At the HSE level, the (100) surface of KAuBr3 [C2/m] (5.4 Å film) shows a calculated energy band gap of 1.26 eV.
When bulk CeCu2In (cubic Heusler type, Fm-3m) is measured, the band gap is 0 eV (a metal, no gap). At the GGA-PBEsol level, the (110) facet of Heusler CeCu2In (9.4 Å thick) shows a calculated energy band gap of 0.00 eV.
According to rMS-RPBEl, Ba4SbAs3 [P1] (remark: doubtful: the gap is so narrow that the bands may be crossed or inverted) has a calculated energy band gap of 0.11 eV.
According to HSE, a (110) film of WIr2Ga (about 10 Å thick, with Sn for the outermost Ga) has a calculated energy band gap of 0.00 eV.
At the DFT-LDA level, Tl2Te (dithallium telluride) [Cmcm] shows a calculated energy band gap of 0.00 eV.
At the GGA-PBEsol level, the (001) facet of Sr4Ag [I4/m] (4.0 Å thick) shows a calculated energy band gap of 0.00 eV.
At the DD-RSH-CAM level, LuNbO4 [I41/amd] shows a calculated energy band gap of 7.19 eV.
At the r²SCAN level, the (11-20) facet of PtPd [P-6m2] (6.8 Å thick) shows a calculated energy band gap of 0.00 eV.
At the revM06 level, Cs2KRbHg2Te2 [P4222] shows a calculated energy band gap of 3.61 eV.
At the BEEF-vdW level, the (100) facet of Cs5H4Br [C2/m] (13.2 Å thick) shows a calculated energy band gap of 1.81 eV.
According to r²SCAN, the (110) surface of CrMn2Ni [Fm-3m] (8.0 Å film) has a calculated energy band gap of 0.00 eV.
At the HSE level, the (010) facet of TiCoP [Pnma] (3.5 Å thick) shows a calculated energy band gap of 0.00 eV.
At the vdW-DF3-opt2 level, Ca4GeTe4Se [I4] shows a calculated energy band gap of 1.70 eV.
According to HSE, the (001) surface of Au5Cu4 [I4/mmm] (7.3 Å film) has a calculated energy band gap of 0.00 eV.
At the DFT-LDA level, Rb2SrZn2Se4 [C2/m] shows a calculated energy band gap of 1.44 eV.
According to HSEsol, the (110) facet of SnSiGe2 [Imm2] (H-passivated thin film, t = 11.8 Å) has a calculated energy band gap of 1.46 eV.
At the HSE level, the (10-10) facet of TaW6 [R-3] (10.3 Å thick) shows a calculated energy band gap of 0.00 eV.
According to GGA-PBEsol, the (11-20) facet of MgTlO6I [P312] (10.4 Å thick) has a calculated energy band gap of 0.35 eV.
According to HISS, the (101) surface of Hf2WSi2 [P4/mbm] (13.0 Å film) has a calculated energy band gap of 0.00 eV.
At the HSE06+D3 level, an atomically thin sheet of GeAsSe [C2/m] (2-layer-thick film) shows a calculated energy band gap of 1.29 eV.
According to HSE, the (11-20) facet of YScCTe [P63mc] (5.5 Å thick) has a calculated energy band gap of 1.04 eV.
According to r²SCAN, the (110) facet of W2MoCo3 [Pmm2] (4.3 Å thick) has a calculated energy band gap of 0.00 eV.
According to HSE, Pt3Pd [P63/mmc] has a calculated energy band gap of 0.00 eV.
At the sX-LDA level, the (010) facet of AgInSeTe [Cc] (13.3 Å thick) shows a calculated energy band gap of 1.36 eV.